Pd7Pt3Cu2 (P2/m) | r2SCAN meta-GGA | modulus of the Pd atomic spin moment with SO coupling: 0.04 μB | modulus of the Pt atomic spin moment with SO coupling: 0.04 μB | net spin magnetic moment including spin–orbit interaction: 0.40 μB per formula unit
Bi(AsF6)F2 (P21/m) | r2SCAN+rVV10 | arsenic 4p occupation number per atom: 0.9 | As 4p-band center vs. VBM (occupied states): -5.62 eV | fluorine 2p occupation number per atom: 5.5 | F 2p-band center vs. VBM (occupied states): -2.56 eV
TaVRh2 (P4/mmm) | r2SCAN meta-GGA | Ta 5d contribution to N(EF) in states per eV per Ta atom: 0.58 | V 3d contribution to N(EF) in states per eV per V atom: 1.12 | Rh 4d contribution to N(EF) in states per eV per Rh atom: 0.32
BaZnGa2Ge (Imm2, No. 44) | r2SCAN meta-GGA | electronic density of states at the Fermi level N(EF): 0.20 per eV per atom
LaPtGe (I4_1md, No. 109) | r2SCAN meta-GGA | unscreened free-electron (Drude) plasma energy: 3.06 eV | unscreened plasma energy (minimum over polarisation directions): 2.67 eV | lowest plasmon energy: 12.86 eV | −Re(ε)/Im(ε) at a wavelength of 633 nm: 0.23 | total solar absorptance of an opaque surface: 49 % | visible light transmittance of a 10 nm film: 45 %
CsTlI4 (P2_1/c, No. 14) | r2SCAN+rVV10 | average net Bader charge per Cs atom: 0.85 e | average net Bader charge per Tl atom: 0.75 e | average net Bader charge per I atom: -0.40 e
La2Co2SnC (Immm, No. 71) | r2SCAN meta-GGA | tin 5s occupation number per atom: 1.3 | occupied Sn 5s band center relative to the Fermi level: -8.07 eV | tin 5p occupation number per atom: 3.1 | occupied Sn 5p band center relative to the Fermi level: -2.69 eV | carbon 2p occupation number per atom: 3.2 | occupied C 2p band center relative to the Fermi level: -3.77 eV
K3(CO3)F (R-3c) | r2SCAN meta-GGA | mh (∥ ab): 7.4 m_0 | hole eff. mass (c direction): 18 m_0
Cs2GeSe3 (C2/m) | r2SCAN+rVV10 shifted to the HSE06 gap | lowest photon energy with direct absorption coefficient α_dir ≥ 1 μm⁻¹: 2.95 eV | calculated absorption edge offset above Eg: 0.28 eV | lowest photon energy with direct absorption coefficient α_dir ≥ 10 μm⁻¹: 3.45 eV | direct-transition absorption coefficient α(589 nm): 0.00 per μm | ideal PCE at 0.5 μm absorber thickness (direct transitions only): 5.1 %
Ba2PdGa4Ge3 (P-4m2) | r2SCAN meta-GGA | R(450 nm): 56 % | R(550 nm): 54 % | R(633 nm): 55 % | R(650 nm): 54 %
ScFe3Si2 (P6/mmm, No. 191) | r2SCAN meta-GGA | ε1 at 633 nm: -4.6 | imaginary part of the dielectric function at 633 nm: 22
RbPb(CO3)2 (C2/c, No. 15) | r2SCAN meta-GGA | mean atomic volume: 15.1 Å³/atom